{"formula": "Li5RbO6", "sg": "Imm2", "xc": "vdW-DF2", "remark": "doubtful: the cell and its end members may not have kept one structure", "enthalpy of mixing ΔH_mix from the Immm end members RbO and LiO [meV per atom]": 91.68}
{"formula": "LiRb5O6", "sg": "Imm2", "xc": "vdW-DF2", "remark": "doubtful: the cell and its end members may not have kept one structure", "enthalpy of mixing ΔH_mix from the Immm end members RbO and LiO [meV per atom]": 25.52}
{"formula": "Li2RbO3", "sg": "Imm2", "xc": "r2SCAN", "remark": "doubtful: the cell and its end members may not have kept one structure", "enthalpy of mixing ΔH_mix from the Immm end members RbO and LiO [meV per atom]": 106.4}